{"compound": "La2MgGa7 intermetallic", "space_group": "P-4m2", "method": "DFT-r2SCAN", "shear modulus [GPa]": 28.3, "Young's modulus [GPa]": 74.8, "Poisson ratio": 0.32, "density [g/cm³]": 6.31, "hydrostatic bulk modulus [GPa]": 69.6, "universal anisotropy index": 0.78}
{"compound": "TaPd2Au2 intermetallic", "space_group": "C2/m", "method": "DFT-r2SCAN", "shear modulus [GPa]": 75.6, "Young's modulus [GPa]": 202, "Poisson ratio": 0.34, "density [g/cm³]": 16.3, "hydrostatic bulk modulus [GPa]": 205, "universal anisotropy index": 0.81}
{"compound": "Sc3NiAu2Zn3 intermetallic", "space_group": "P-62m", "method": "DFT-r2SCAN", "shear modulus [GPa]": 30.2, "Young's modulus [GPa]": 82.9, "Poisson ratio": 0.37, "density [g/cm³]": 8.39, "hydrostatic bulk modulus [GPa]": 109, "universal anisotropy index": 2.1}
{"compound": "Y3AgSn3 intermetallic", "space_group": "C2/m", "method": "DFT-r2SCAN", "shear modulus [GPa]": 38.5, "Young's modulus [GPa]": 98.1, "Poisson ratio": 0.27, "density [g/cm³]": 6.68, "hydrostatic bulk modulus [GPa]": 72.1, "universal anisotropy index": 0.31}
{"compound": "TbMgSn intermetallic", "space_group": "I4/mmm", "method": "DFT-r2SCAN", "shear modulus [GPa]": 42.6, "Young's modulus [GPa]": 104, "Poisson ratio": 0.22, "density [g/cm³]": 6.52, "hydrostatic bulk modulus [GPa]": 61.9, "universal anisotropy index": 0.64}
{"compound": "praseodymium cobalt germanide PrCoGe3", "space_group": "I4mm", "method": "DFT-r2SCAN", "shear modulus [GPa]": 57.6, "Young's modulus [GPa]": 146, "Poisson ratio": 0.27, "density [g/cm³]": 7.58, "hydrostatic bulk modulus [GPa]": 105, "universal anisotropy index": 0.04}
{"compound": "Sc3MnPd12 intermetallic", "space_group": "P4/mmm", "method": "DFT-r2SCAN", "shear modulus [GPa]": 56.8, "Young's modulus [GPa]": 152, "Poisson ratio": 0.34, "density [g/cm³]": 9.83, "hydrostatic bulk modulus [GPa]": 159, "universal anisotropy index": 1.5}
{"compound": "CaZnOSe", "space_group": "Cmc21", "method": "DFT-r2SCAN", "shear modulus [GPa]": 34.0, "Young's modulus [GPa]": 87.7, "Poisson ratio": 0.29, "density [g/cm³]": 4.38, "hydrostatic bulk modulus [GPa]": 69.1, "universal anisotropy index": 0.39}
{"compound": "ScTaRu2 intermetallic", "space_group": "Fm-3m", "method": "DFT-r2SCAN", "shear modulus [GPa]": 111, "Young's modulus [GPa]": 286, "Poisson ratio": 0.28, "density [g/cm³]": 11.2, "hydrostatic bulk modulus [GPa]": 220, "universal anisotropy index": 0.35}
{"compound": "strontium copper borate", "space_group": "I-42m", "measured": "density 4.1 g/cm³ (tetragonal)", "method": "DFT-r2SCAN", "shear modulus [GPa]": 31.7, "Young's modulus [GPa]": 83.8, "Poisson ratio": 0.32, "density [g/cm³]": 4.08, "hydrostatic bulk modulus [GPa]": 60.9, "universal anisotropy index": 11}
{"compound": "MnAu5Bi intermetallic", "space_group": "P4/mmm", "method": "DFT-r2SCAN", "shear modulus [GPa]": 23.0, "Young's modulus [GPa]": 64.4, "Poisson ratio": 0.40, "density [g/cm³]": 14.7, "hydrostatic bulk modulus [GPa]": 107, "universal anisotropy index": 0.50}
{"compound": "Mg2Si2As3P", "space_group": "C2", "method": "DFT-r2SCAN", "shear modulus [GPa]": 33.6, "Young's modulus [GPa]": 86.6, "Poisson ratio": 0.29, "density [g/cm³]": 3.29, "hydrostatic bulk modulus [GPa]": 68.2, "universal anisotropy index": 1.1}
{"compound": "Ca3P2", "space_group": "C2/m", "measured": "Ca3P2 (tetragonal): density 2.51 g/cm³ (288 K)", "method": "r2SCAN+rVV10", "shear modulus [GPa]": 23.7, "Young's modulus [GPa]": 60.4, "Poisson ratio": 0.27, "density [g/cm³]": 2.25, "hydrostatic bulk modulus [GPa]": 42.1, "universal anisotropy index": 1.1}
{"compound": "La4MgSn12", "space_group": "Im-3m", "method": "DFT-r2SCAN", "shear modulus [GPa]": 20.8, "Young's modulus [GPa]": 55.7, "Poisson ratio": 0.34, "density [g/cm³]": 7.11, "hydrostatic bulk modulus [GPa]": 57.7, "universal anisotropy index": 0.18}
{"compound": "MnPt3", "space_group": "I4/mmm", "method": "DFT-r2SCAN", "shear modulus [GPa]": 88.4, "Young's modulus [GPa]": 234, "Poisson ratio": 0.33, "density [g/cm³]": 17.7, "hydrostatic bulk modulus [GPa]": 223, "universal anisotropy index": 0.35}
{"compound": "Gd2Ni2In intermetallic", "space_group": "Cmmm", "method": "DFT-r2SCAN", "shear modulus [GPa]": 37.0, "Young's modulus [GPa]": 96.3, "Poisson ratio": 0.30, "density [g/cm³]": 8.77, "hydrostatic bulk modulus [GPa]": 80.5, "universal anisotropy index": 0.63}